Calculated properties

Ru(0001) (clean surface), reaction Ru(chd)(CO)3 → C9H7O3Ru* + H* (by C-H scission; Ru(chd)(CO)3 = tricarbonyl(1,3-cyclohexadiene)ruthenium) at a full inhibitor layer of (dimethylamino)trimethylsilane (bound by SiMe3(NMe2) → SiC5H14N* + ½ H2; 1.9 per nm²), 1.57 nm² surface unit cell by r2SCAN+rVV10 (remark: not checked against measurements; the inhibitors move aside, over an unknown barrier; the top may be a constrained point on the way into the layer) => apparent activation energy relative to the separated reactants 0.49 eV, shift of the transition-state energy by the inhibitor, inhibited less uninhibited surface, each at its best site 3.48 eV
reaction in which HF, acting with HCl, splits the Si–O bond of Si(CH<sub>3</sub>)<sub>3</sub>–OSiH<sub>3</sub> (a cluster model of a low-dielectric-constant organosilicate) in water, 1 M pre-complexed etchant, +3 explicit H2O, direct reaction, no adduct formed by r2SCAN-D4/SMD//B3LYP-D4 (remark: this method missed its lab check; the change with temperature is unreliable) => log10 of the Eyring rate constant per bond (s⁻¹) at 80 °C and 1 M preassociated etchant -1.4
amorphous InGaZnO4, O atom (bonded to 2 In and 1 Ga; 3.07 Å from the defect) at an O vacancy (charge +2; the missing O was bonded to 2 In, 1 Ga and 1 Zn; nearest metals Zn at 2.5 Å, In at 2.5 Å, Ga at 2.7 Å, In at 2.8 Å and Zn at 3.1 Å) by DFT (r2SCAN) (remark: such values missed their lab check; a learned potential made the glass) => ¹⁷O quadrupolar coupling constant C_Q 6.15 MHz, electric field gradient asymmetry parameter 0.34
amorphous WO<sub>3</sub> with an OH density of 4.1 nm⁻², as a model of native W oxide, inhibitor layer of butylphosphonic acid (bound by BuPO3H2 + OH* → PC4H10O3* + H2O), 1.46 nm² supercell, coverage of 0.7 molecules/nm² by r2SCAN+rVV10 (remark: one patch of a glass that a learned potential made) => A<sub>vdW</sub>/A<sub>surface</sub>, with A<sub>vdW</sub> the area covered by the molecules' van der Waals spheres 0.27, widest opening diameter 8.0 angstrom, mean top-atom height of the adsorbed molecules above the surface 3.5 angstrom
pair of neutral Ni and Ba atoms in vacuum, ΔE = E<sub>pair</sub> − ΣE_atom, lowest electronic state identified by scalar-relativistic Hartree-Fock (remark: not checked against measurements) => pair interaction energy at an interatomic distance of 1.3 Å 40.53 eV, pair interaction energy at an interatomic distance of 1.4 Å 27.00 eV, pair interaction energy at an interatomic distance of 1.5 Å 18.42 eV, pair interaction energy at an interatomic distance of 1.6 Å 13.01 eV, pair interaction energy at an interatomic distance of 1.8 Å 7.662 eV, pair interaction energy at an interatomic distance of 2 Å 5.249 eV
dissociative electron capture by Ru(CO)(PF<sub>3</sub>) in the gas phase giving Ru(CO) + PF<sub>3</sub>⁻ by B2GP-PLYP-D3(BJ)//ωB97X-D3(BJ) (remark: not checked against measurements; a ground state's spin is unsure) => reaction threshold energy from thermochemistry at 0 K 2.34 eV
β-Si<sub>3</sub>N<sub>4</sub>(0001) surface terminated with 6.0 OH nm⁻² and 6.0 NH nm⁻², reaction Ru(cymene)(chd) → Ru(cymene)* + chd (Ru(cymene)(chd) = (1,3-cyclohexadiene)(p-cymene)ruthenium), A = 1.50 nm², P = 10 Pa by transition-state theory on optB88-vdW//r2SCAN+rVV10 (remark: r2SCAN+rVV10 missed its lab check on sticking probabilities; a lower path may exist; from a constrained structure, not a true saddle; the slab has a lower form; with estimated vibrations) => log k (base 10, k in s⁻¹) for the surface reaction from the adsorbed state at 250 °C -16.9
Mo(CH2CHCH2)Cp(CO)2 adsorbed on Mo(110) precovered with 1.7 CH2CHCH2 per nm², 1.75 nm² cell by optB88-vdW//rev-vdW-DF2 (remark: the same calculation in rev-vdW-DF2 missed its lab check on clean surfaces; an adsorbed state may be short-lived; it may split as it lands) => ΔE<sub>ads</sub> relative to the clean surface (positive = weaker adsorption) 0.35 eV
gas-phase dissociation GeMe3(NH2) → GeMe2(NH2) + CH3 by r2SCAN-D4//ωB97X-D3(BJ) (remark: not checked against measurements) => bond strength (BDE, 0 K) 3.02 eV
Sb in place of one Co atom 0.9 Å below the Co/Si-terminated CoSi(100) surface, Sb relaxes off the site by rev-vdW-DF2 (remark: this method missed its lab check on pure metals; reference state: metastable, as a structure with a displaced host atom lies over 1 eV lower) => energy change on moving the impurity to this site from an equivalent site 4.3 Å below the surface -5.27 eV
Al(N(CH3)2)2Cp adsorbed on Al-terminated Al3Ti(110) by rev-vdW-DF2 (remark: this method missed its lab check) => formation energy E<sub>f</sub> with respect to Al(N(CH<sub>3</sub>)<sub>2</sub>)2Cp(g) -2.73 eV, reaction energy to form it from solid aluminum and gaseous CH<sub>4</sub>, NH<sub>3</sub> and H<sub>2</sub> 6.50 eV
gas-phase reaction TeH(hmds) → Te + SiMe3(NHSiMe3), hmds: bis(trimethylsilyl)amido by CCSD(T)//PBE0-D3(BJ) (remark: not checked against measurements; spin-orbit coupling is treated only roughly) => ΔH(298 K) of reaction 48.7 kJ/mol
GaAs, diffusion of interstitial O, path: the lowest for long-range travel, charge 0 by DFT (r2SCAN) (remark: it may have changed its form; this method missed its lab check) => migration energy at +2% biaxial strain in the (001) plane for the most favorable orientation 1.593 eV
TaSi<sub>2</sub> (space group P6<sub>2</sub>22), vacancy-mediated Li diffusion, occupying the Si lattice site, associated with a missing Si atom by DFT (r2SCAN) (remark: this method missed its lab check; a lower, disordered structure isn't counted) => diffusion activation energy at constant vacancy concentration 0.82 eV
amorphous In-Ga-Zn oxide (In:Ga:Zn = 3:1:1), Ga atom (neighbours O at 1.87, 1.90, 1.91 and 2.18 Å; H at 1.63 Å; nearest metal Zn at 2.98 Å; 1.63 Å from the defect) at an O vacancy holding one H (charge -1; as H on metal; the missing O was bonded to 3 In and 1 Ga; nearest metals Ga at 1.7 Å, In at 2.4 Å, In at 2.6 Å, In at 2.9 Å and In at 3.4 Å) by HSE06 on r2SCAN geometries (remark: such values missed their lab check; a learned potential made the glass; it may ionize in a larger cell; metals trap two of the electrons, and in HSE06 such forms are almost never as stable as charge +1; includes a lasting rearrangement of the glass) => ⁷¹Ga NMR quadrupolar coupling parameter C_Q -13.1 MHz, electric field gradient asymmetry parameter 0.08
gaseous CHCCCH, N<sub>2</sub> bath gas at 100 Pa, reactant at 10 Pa by unimolecular rate theory on ωB97M(2)//PBE0-D3(BJ) (remark: the same calculation in ωB97M-V missed its lab check on main-group rates; faster routes may be missing) => log10 of an upper bound on the total one-step unimolecular decomposition rate in s⁻¹ at 100 °C -60.7, log10 of an upper bound on the total one-step unimolecular decomposition rate in s⁻¹ at 200 °C -44.2, log10 of an upper bound on the total one-step unimolecular decomposition rate in s⁻¹ at 300 °C -33.4, log10 of an upper bound on the total one-step unimolecular decomposition rate in s⁻¹ at 400 °C -25.9
dissociation of adsorbed C<sub>2</sub>H<sub>6</sub> into 2 adsorbed CH<sub>3</sub> on the Hf/N-terminated HfN(100) surface by harmonic transition-state theory on rev-vdW-DF2 (remark: this method missed its lab check on barriers; the program warned about an electronic state) => log10 of the forward rate constant in s⁻¹ at 200 °C -10.0, log10 of the forward rate constant in s⁻¹ at 300 °C -6.1, log10 of the forward rate constant in s⁻¹ at 400 °C -3.3, log10 of the backward rate constant in site⁻¹ s⁻¹ at 300 °C and unit coverages -12.4, log₁₀ of the surface reaction probability per collision from the gas phase at 300 °C -18.3
RhSi (space group Pnma), 0.2 at.% Rh-rich by r2SCAN + transition-state theory with r2SCAN vibrations (remark: this method missed its lab check on diffusion in compounds; a lower path may exist) => activation energy for net-transport (not tracer) diffusion of Rh along the b axis at 300 °C 0.83 eV, log10 of the mass-transport (non-tracer) diffusion coefficient of Rh along the b axis in cm²/s at 100 °C -18.4, log10 of the mass-transport (non-tracer) diffusion coefficient of Rh along the b axis in cm²/s at 300 °C -14.5, log10 of the mass-transport (non-tracer) diffusion coefficient of Rh along the b axis in cm²/s at 400 °C -13.4, frequency factor D<sub>0</sub> of the rhodium net-transport diffusivity (not the tracer value), b-axis direction 7e-08 cm²/s, activation volume for net-transport (non-tracer) diffusion of Rh along the b axis 0.73 atomic volumes
amorphous ternary oxide containing indium and gallium in a mole ratio of 3 to 1, O atom (bonded to 2 In and 1 Ga; 2.61 Å from the defect) at an O vacancy (charge +2; the missing O was bonded to 2 In and 2 Ga; nearest metals In at 2.2 Å, Ga at 2.4 Å, In at 2.5 Å, Ga at 2.6 Å and Ga at 3.4 Å) by DFT (r2SCAN) (remark: such values missed their lab check; a learned potential made the glass; includes a lasting rearrangement of the glass) => ¹⁷O quadrupolar coupling constant C_Q 4.10 MHz, electric field gradient asymmetry parameter 0.52
rutile TiO2 with 1 Lu for Ti and 1 Ta for Ti in 8 formula units, lowest arrangement found, stress-free, space group Cm, the ideal rutile cell's axes a ≤ b by r2SCAN+rVV10 (remark: not checked against measurements; the cell is polar, so this may be a frozen ferroelectric's response; undoped rutile TiO2 comes out much too soft; includes local shifts around the defects) => ionic polarisation using formal charges 3.4 μC cm⁻²
gas-phase reaction SnCl3(NiPr2) → SnCl3 + NiPr2 by ωB97M(2)//PBE0-D3(BJ) (remark: not checked against measurements) => bond strength as the dissociation enthalpy at T = 298 K 258.3 kJ/mol
monoclinic (P21/c) HfO<sub>2</sub> with Y on 6.25% and Sc on 6.25% of cation sites and compensating vacancies on 3.12% of O sites, σ = 0, single SQS configuration, Hf<sub>28</sub>Y<sub>2</sub>Sc<sub>2</sub>O<sub>62</sub> by DFT (LDA) => one third of the trace of the static dielectric tensor at fixed strain 17.0, lowest principal static dielectric constant at constant strain 14.6, intermediate principal low-frequency dielectric constant at constant strain, ionic plus electronic 17.3, largest principal low-frequency dielectric constant, clamped (fixed strain) 19.0
gaseous PbF by PBE0-D3(BJ) (remark: spin-orbit coupling is treated only roughly) => R(Pb-F), central atom-ligand 2.052 angstrom, IAO charge on the central Pb 0.62 e, atoms-in-molecules (AIM) charge of the central Pb atom 0.72 e
wurtzite Al0.67Sc0.33N with O on 12.5% of the anion sites and compensating vacancies on 4.17% of the cation sites, stress-free, one quasi-random Al30Sc16N42O6 cell by DFT (r2SCAN) (remark: the same calculation in r2SCAN+rVV10 missed its lab check) => k_t² 20.3 %
H_i point defect near the interface of a-Al<sub>2</sub>O<sub>3</sub> on a-In<sub>3</sub>GaZn<sub>2</sub>O<sub>8</sub>, distance to interface 2 = 6.8 Å, in a-In<sub>3</sub>GaZn<sub>2</sub>O<sub>8</sub>, CN(O) = 1 at q = +1, CN(In) = 1 and CN(Zn) = 1 at q = -1 by hybrid DFT (HSE06) (remark: one site in one model; shallow levels aren't counted) => stable charge state q for any E<sub>F</sub> in the a-In<sub>3</sub>GaZn<sub>2</sub>O<sub>8</sub> gap 1 e
Cu(111) (clean surface), reaction Hf(OtBu)4 → Hf(OtBu)3* + OtBu* (Hf(OtBu)4 = tetrakis(tert-butoxo)hafnium), 1.48 nm² surface unit cell by r2SCAN+rVV10 (remark: crowded by its periodic images) => Hf–O separation at the saddle point for the bond that breaks 3.09 angstrom, lower bound on the imaginary frequency along the reaction coordinate at the transition state 57 cm-1, zero-point vibrational energy (ZPVE) correction to the transition-state energy vs separated reactants -0.06 eV
reaction HF + Si(OH)<sub>3</sub>(OSi(OSiH<sub>3</sub>)<sub>3</sub>) → SiF(OH)<sub>3</sub> + Si(OH)(OSiH<sub>3</sub>)<sub>3</sub> in aqueous solution, 1 M undissociated species in pure water, implicit solvent only by ωB97M-V/C-PCM//B3LYP-D4 (remark: checked against only a few measurements) => Gibbs free energy of reaction at 25 °C -28.4 kJ/mol
a free-standing (-111) film of 6 cation layers cut from monoclinic (P21/c) HfO2, bare, doped with 2 N for O and 1 O vacancy per 44 Å² cell, dopants in the second cation layer by PBEsol on r2SCAN+rVV10 geometries (remark: not checked against measurements) => nitrogen doping energy ΔE for film + NH<sub>3</sub> → doped film + H<sub>2</sub>O 2.860 eV per N, change in E<sub>vac</sub>(dopant side) − E<sub>vac</sub>(far side) due to doping 0.29 eV
tin substituted for one titanium atom lying 1.3 Å beneath the aluminum-terminated (110) surface of gamma TiAl, indexing convention: 4 atoms per unit cell by rev-vdW-DF2 => height of the tin atom over the uppermost atoms of the pristine surface -0.74 angstrom, Sn offset from the lattice site 0.57 angstrom, Sn–Ti nearest-neighbour distance 2.81 angstrom, Sn–Al nearest-neighbour distance 2.81 angstrom, AIM atomic charge q_Sn -1.10 e, greatest distance moved by a host atom 0.29 angstrom
IrAl (space group Pm-3m), free-standing 0.64 nm thick (110) film, slab of 3 atomic layers, ordered O adlayer (7.9 atoms/nm²) on the top surface by DFT (r2SCAN) => O height above the topmost atom of the film 0.87 angstrom, shortest O–Al adsorbate–substrate distance 1.80 angstrom, shortest O–Ir adsorbate–substrate distance 2.18 angstrom
TiN (space group Fm-3m), He trapped at a vacancy of N by DFT (r2SCAN) (remark: not checked against measurements) => log10 of the vacancy-to-host-atom ratio at which half of the helium is trapped at 100 °C -22.9, log10 of the vacancy-to-host-atom ratio at which half of the helium is trapped at 400 °C -13.3, log10 of the vacancy-to-host-atom ratio at which half of the helium is trapped at 800 °C -8.9
dissociation step [Ti(OH)<sub>3</sub>(H<sub>2</sub>O)<sub>3</sub>]⁺ = [Ti(OH)<sub>4</sub>(H<sub>2</sub>O)<sub>2</sub>] + H⁺ (aqueous) by PBE0-D3(BJ)/SMD//B3LYP-D4 with 12 explicit outer waters (remark: the same calculation in ωB97M-V/SMD missed its lab check; the method's mean absolute error on like measurements is 2.2 log units) => −log K<sub>a</sub> at 25 °C 6.7